DFT results

[HSE06] ZrRh3Zn2 [P-3m1] (remark: doubtful: it includes the strain energy of another functional's geometry): enthalpy of formation = -0.87 eV/atom